First-principles data

We ran RPBE//rev-vdW-DF2 on Mo(PF₃)₅ adsorbed on the Mo(110) surface precovered with 4.6 × 10^14 N atoms/cm² (simulation cell of 1.75 nm² in the surface plane) (remark: the same calculation in rev-vdW-DF2 missed its lab check on clean surfaces; the layer rearranges into a higher form than its reference, and a lower one may exist; an adsorbed state may be short-lived; the search may have missed a lower arrangement of the layer) and found that its formation energy taking Mo(s), HF(g), PH₃(g) and H₂(g) as the reference states is -5.24 eV.
When substitutional Cl on the O site in amorphous In-Ga-O (In:Ga = 1:1) (site: O, original coordination: 2 Ga (1.98, 2.04 Å) + 2 In (2.16, 2.54 Å), Fermi level: CBM, reference states: ½Cl₂ and ½O₂) is calculated with HISS (remark: a learned potential made the glass; not checked against measurements; one site in one model), the formation energy of the defect in the +1 charge state is 2.11 eV and the formation energy of the defect in the -1 charge state is 4.39 eV.
When interstitial Cl in amorphous InGaZnO4 (at a site where it rests at charge -1 as a chloride ion, with Cl bonded to Zn at 2.35 Å, In at 2.49 Å, Fermi level at the conduction band minimum, against ½Cl2) is calculated with HSE06 (relaxed in HSE06) (remark: a learned potential made the glass; not checked against measurements; one site in one model), the formation energy of the defect in the -1 charge state is -1.03 eV.
We ran optB88-vdW//rev-vdW-DF2 on CCHC adsorbed on Rh(111) precovered with 4.0 C per nm² (1.01 nm² cell) (remark: the same calculation in rev-vdW-DF2 missed its lab check on clean surfaces; the layer rearranges into a higher form than its reference, and a lower one may exist) and found that its energy of formation from CH₄(g) and H₂(g) is 4.53 eV and its adsorption energy relative to that on the clean surface (positive = destabilized) is 0.52 eV.
When SiIN(CH3)2 adsorbed on Si-terminated Mo3Si(110) is calculated with RPBE//rev-vdW-DF2 (remark: the same calculation in rev-vdW-DF2 missed its lab check), the formation energy with respect to gaseous CH₄, NH₃, SiH₄, HI and H₂ is 0.81 eV.
We ran RPBE//rev-vdW-DF2 on HCOO adsorbed on Pt(111) (remark: the same calculation in rev-vdW-DF2 missed its lab check) and found that its energy of formation from H₂O(g), CH₄(g) and H₂(g) is 2.60 eV.
We ran rev-vdW-DF2 on SiHOC(CH₃)(CHC(CH₃)(O))* on Ru(10-11) (remark: this method missed its lab check; some starts fell apart, so it may be short-lived) and found that its formation energy ΔEf with respect to gaseous CH₄, H₂O, SiH₄ and H₂ is 1.55 eV.
When adsorbed CH₃CH₂CHC on Al/Sc-terminated Al₃Sc(111) is calculated with r2SCAN+rVV10//rev-vdW-DF2 (remark: the same calculation in rev-vdW-DF2 missed its lab check), the energy of formation from CH₄(g) and H₂(g) is 3.67 eV.
We ran RPBE//rev-vdW-DF2 on SiCH₃/t-WSi₂(112) (Si-terminated) (remark: the same calculation in rev-vdW-DF2 missed its lab check) and found that its energy of formation from CH₄(g), SiH₄(g) and H₂(g) is 0.32 eV.
When adsorbed CH₂NC on Ir(111) is calculated with optB88-vdW//rev-vdW-DF2 (remark: the same calculation in rev-vdW-DF2 missed its lab check), the energy of formation from CH₄(g), NH₃(g) and H₂(g) is 2.71 eV.
We ran rev-vdW-DF2 on CH3O adsorbed on Si-terminated IrSi(011) (axes b < a < c) (remark: this method missed its lab check) and found that its energy of formation from CH₄(g), H₂O(g) and H₂(g) is -0.21 eV.
When Rh(CH3C(O)CHC(CH2)O)(acac) adsorbed on Si-terminated MnP-type RhSi(011) (axes b < a < c) (acac: acetylacetonate) is calculated with optB88-vdW//rev-vdW-DF2 (remark: the same calculation in rev-vdW-DF2 missed its lab check), the formation energy taking Rh(s), CH₄(g), H₂O(g) and H₂(g) as the reference states is 8.12 eV.
We ran RPBE//rev-vdW-DF2 on adsorbed CH₃O on Co/Si-terminated CoSi₂(110) (remark: the same calculation in rev-vdW-DF2 missed its lab check) and found that its energy of formation from CH₄(g), H₂O(g) and H₂(g) is 0.56 eV.
We ran optB88-vdW//rev-vdW-DF2 on adsorbed W(C₂H₄)Cl₄ on W(110) (remark: the same calculation in rev-vdW-DF2 missed its lab check; some starts fell apart, so it may be short-lived) and found that its formation energy taking W(s), CH₄(g), HCl(g) and H₂(g) as the reference states is -4.41 eV.
We ran r²SCAN on a Si vacancy near the interface of SiO2 on Si(001) (model 3) (4.8 Å into the Si from interface 2, at a site bonded to 4 Si, Fermi level at the VBM of Si, against Si) (remark: one site in one model; a nearby site is lower; a lower state of another sort isn't counted; not checked against measurements) and found that its formation energy, charge state 0 is 3.29 eV.
When a substitutional fluorine impurity (F_O) in amorphous In-Ga-Zn-O of composition In:Ga:Zn = 4:1:1 (O site initially coordinated by four In (2.05, 2.18, 2.26, 2.46 Å), Fermi level at the CBM, chemical potentials from ½F₂ and ½O₂) is calculated with DD-PBE0 (remark: a learned potential made the glass; not checked against measurements; one site in one model), the formation energy of the defect in the +1 charge state is -1.31 eV and the formation energy of the defect in the -1 charge state is 0.42 eV.
When a substitutional fluorine impurity (F_O) in amorphous In-Ga-Zn-O of composition In:Ga:Zn = 2:1:3 (site-averaged, EF at the CBM, relative to ½F₂ and ½O₂) is calculated with HSE06 (relaxed in HSE06) (remark: a learned potential made the glass; not checked against measurements; some of its traps are shallow in r2SCAN, and may ionise in a larger cell), the formation energy of the defect in the -1 charge state is 0.68 eV.
When Cl on O's site in amorphous In-Zn oxide (In:Zn = 1:2) (at an O site originally bonded to Zn at 1.88 Å, In at 2.03 Å, In at 2.05 Å, Fermi level at the conduction band minimum, against ½Cl2 and ½O2) is calculated with DD-PBE0 (remark: a learned potential made the glass; not checked against measurements; one site in one model; the ion has left its site, so it's more like an interstitial near a neutral vacancy; includes a lasting rearrangement of the glass), the formation energy of the defect in the -1 charge state is 2.26 eV.
We ran HISS on O_i defect in amorphous In-Zn oxide, cation ratio In:Zn = 1:1 (at a site where it rests at charge 0 as a peroxide ion, with O bonded to In at 2.19 Å, In at 2.23 Å, In at 2.30 Å, and O bonded to Zn at 1.99 Å, In at 2.27 Å, Fermi level at the conduction band minimum, against ½O2) (remark: a learned potential made the glass; not checked against measurements, and a related check on crystals missed; a single hole may be bound too weakly; one site in one model; includes a lasting rearrangement of the glass) and found that its formation energy of the defect in the -1 charge state is 0.22 eV.
We ran rev-vdW-DF2 on adsorbed CH₃C(C)O on Cu(111) (remark: this method missed its lab check) and found that its energy of formation from CH₄(g), H₂O(g) and H₂(g) is 4.53 eV.
When Mo(NH)(OH) adsorbed on the Mo/N-terminated (001) surface of β-Mo₂N is calculated with r2SCAN+rVV10//rev-vdW-DF2 (remark: the same calculation in rev-vdW-DF2 missed its lab check), the formation energy taking Mo(s), NH₃(g), H₂O(g) and H₂(g) as the reference states is -1.32 eV.
When a substitutional fluorine impurity (F_O) in amorphous In-Ga-Zn-O of composition In:Ga:Zn = 2:2:1 (O site, bond lengths before defect formation: 1.83 Å to Ga, 1.99 Å to Zn, 2.18 Å to In, εF at CBM, vs. ½F₂ and ½O₂) is calculated with HSE06 (remark: a learned potential made the glass; not checked against measurements; one site in one model), the formation energy of the defect in the +1 charge state is -1.34 eV and the formation energy of the defect in the -1 charge state is 0.60 eV.
When ring-closed CH(SiCl)CHCHCHCH adsorbed on the silicon-terminated (10-12) face of NbSi₂ is calculated with RPBE//rev-vdW-DF2 (remark: the same calculation in rev-vdW-DF2 missed its lab check), the formation energy ΔEf with respect to gaseous HCl, SiH₄, CH₄ and H₂ is 5.91 eV.
When CH₃N(CH₃)CH₂C(CH₂)O adsorbed at the Ni-terminated (100) face of δ-Ni₂Si, with axes b < a < c is calculated with RPBE//rev-vdW-DF2 (remark: the same calculation in rev-vdW-DF2 missed its lab check), the formation energy ΔEf with respect to gaseous CH₄, H₂O, NH₃ and H₂ is 6.14 eV.
When O_i defect in amorphous Ga-Zn oxide, cation ratio Ga:Zn = 1:2 (peroxide site, bond lengths at q = 0: O–Zn 1.92 and 2.08 Å on one end, O–Ga 1.88 Å and O–Zn 2.03 Å on the other, EF = EC, μ_O = ½E(O₂)) is calculated with r²SCAN (remark: a learned potential made the glass; not checked against measurements, and a related check on crystals missed; one site in one model), the formation energy of the defect in the 0 charge state is 0.82 eV.
When Cl interstitial in 1:2:1 (In:Ga:Zn) amorphous In-Ga-Zn oxide (site with chloride when q = -1, Cl–Zn and Cl–Ga bond lengths 2.41 and 2.43 Å respectively, n-type limit with EF at the CBM, vs. 1/2 Cl₂) is calculated with HISS (remark: a learned potential made the glass; not checked against measurements; one site in one model; includes a lasting rearrangement of the glass), the formation energy of the defect in the -1 charge state is -1.29 eV.
When Al(N(CH3)2)(Me-amd) adsorbed on Al/Ni-terminated NiAl(110) (Me-amd: N,N'-dimethylacetamidinate) is calculated with optB88-vdW//rev-vdW-DF2 (remark: the same calculation in rev-vdW-DF2 missed its lab check), the formation energy taking Al(s), CH₄(g), NH₃(g) and H₂(g) as the reference states is 2.51 eV.